{"formula": "A15 Cr3Ge", "case": "substitutional Sn on the Ge site (Sn_Ge), substituted fraction x = 1/8", "xc": "r2SCAN", "ΔE_sub [eV]": 1.8}
{"formula": "Rh2Sn", "sg": "Pnma", "case": "(110) slab, 10.0 Å slab", "xc": "rev-vdW-DF2", "remark": "doubtful: it includes the strain energy of another functional's geometry", "surface energy [J/m2]": 1.7}
{"formula": "ScAgZrS4", "sg": "Imma", "case": "substitutional Cl on the S site (Cl_S) (next to 1 Ag, 2 Sc and 1 Zr), substituted fraction x = 1/16", "xc": "r2SCAN", "cell parameter a [Å]": 7.494, "b-axis length [Å]": 7.665, "c [Å]": 10.80, "mean dopant–neighbour distance over the 4 closest atoms [Å]": 2.761, "volumetric strain based on volume per atom [%]": 0.256}
{"formula": "MnGa12", "sg": "Im-3", "xc": "MVS", "mean density of states in a window of roughly ±0.4 eV centred on E_F [states/eV per atom]": 0.374, "spin polarisation near the Fermi level [%]": -8.22, "highest spin moment of any atom [Bohr magnetons]": 3.570}
{"formula": "CaPbHf2O6", "sg": "Imm2", "case": "substitutional Sr on the Ca site (Sr_Ca), substituted fraction x = 1/4", "xc": "GW (G0W0 from r²SCAN)", "calculated widest DOS gap near the Fermi level E_F [eV]": 4.339, "calculated energy separation between the highest filled and lowest empty states [eV]": 4.339}
{"formula": "Ba2Zn6Sn3", "sg": "P31m", "case": "substitutional La on the Ba site (La_Ba), substituted fraction x = 1/6", "xc": "optB86b-vdW", "mean density of states in a window of roughly ±0.4 eV centred on E_F [states/eV per atom]": 0.276}
{"formula": "Sr2TiOsO6", "sg": "Fm-3m", "case": "neutral O vacancy (V_O), 40 atoms per supercell, pure elements as reference", "xc": "r²SCAN+D3(BJ)", "defect formation energy [eV]": 5.1}
{"formula": "K3NbSe2Te2", "sg": "Fmm2", "case": "(110) slab, 16.2 Å slab", "xc": "HISS", "remark": "doubtful: it includes the strain energy of another functional's geometry", "surface energy [J/m2]": 0.2}
{"formula": "rhenium ditelluride", "case": "(001) film, around 13 angstroms thick, outermost tellurium swapped out for sulfur", "xc": "HSE06", "WF [eV]": 5.1}
{"formula": "Zr5CoSb3", "sg": "P6_3/mcm", "case": "substitutional Cu on the Co site (Cu_Co), substituted fraction x = 1/4", "xc": "HSE06", "ΔE_sub [eV]": -0.7}
{"formula": "CrSnO4", "sg": "I-4m2", "case": "neutral Sn vacancy, 30-atom cell, from the pure elements", "xc": "HSE06", "remark": "doubtful: it includes the strain energy of another functional's geometry", "defect formation energy [eV]": 7.8}
{"formula": "2H-niobium disulfide", "xc": "vdW-DF3-opt1", "mean density of states in a window of roughly ±0.4 eV centred on E_F [states/eV per atom]": 0.719}
{"formula": "Nb3TaCo4Si4", "sg": "Pmm2", "xc": "r2SCAN", "remark": "doubtful: it includes the strain energy of another functional's geometry", "formation enthalpy [eV per atom]": -0.3}
{"formula": "SrSnS2", "sg": "Pmn21", "xc": "r2SCAN", "calculated widest DOS gap near the Fermi level E_F [eV]": 0.929, "calculated energy separation between the highest filled and lowest empty states [eV]": 0.929}
{"formula": "Sc4Co2Au", "sg": "R-3m", "case": "(0001) slab, 21.3 Å slab", "xc": "MS-B86bl", "WF [eV]": 2.6}
{"formula": "Mg8O2AsS5", "sg": "Cc", "case": "middle pair", "xc": "r2SCAN", "total magnetization of the cell [Bohr magnetons]": 2, "highest spin moment of any atom [Bohr magnetons]": 0.473, "energy change ΔE on forming the pair from isolated defects [eV]": -0.115}
{"formula": "VMo3", "sg": "Immm", "xc": "r2SCAN", "cell parameter a [Å]": 3.110, "b-axis length [Å]": 4.392, "c [Å]": 8.786, "mass density [g/cm³]": 9.375, "average nearest-neighbor distance [Å]": 2.690, "closest atom–atom distance [Å]": 2.690}
{"formula": "La2NiTiO6", "sg": "P2_1/c", "case": "(010) slab, 8.3 Å slab", "xc": "WC", "ionization energy [eV]": 4.8}
{"formula": "SrCa3Mg", "sg": "Pm-3m", "xc": "MS0", "mean density of states in a window of roughly ±0.4 eV centred on E_F [states/eV per atom]": 0.968}
{"formula": "Ta5Si3", "sg": "Fmmm", "case": "Bi substituting for Si (9-fold site), 1 in 12", "xc": "HSE06", "ΔE_sub [eV]": 5.2}
{"formula": "ordered SrMg0.5Zn0.5", "sg": "R3m", "xc": "r2SCAN", "cell volume per atom [Å³ per atom]": 39}
{"formula": "YAl2InN4", "sg": "C2/m", "xc": "SCAN", "calculated E_g [eV]": 2.4}
{"formula": "Ga7Te10", "sg": "R32", "case": "Co substituting for Te (site 2 of 5), 1 in 20", "xc": "MACE-MPA-0 (machine-learned potential)", "ΔE_sub [eV]": 1.6}
{"formula": "LiAs", "sg": "P21/c", "case": "neutral As vacancy (site 1 of 2), 32-atom cell, Li-rich", "xc": "optB86b-vdW", "remark": "doubtful: it includes the strain energy of another functional's geometry", "defect formation energy [eV]": 0.1}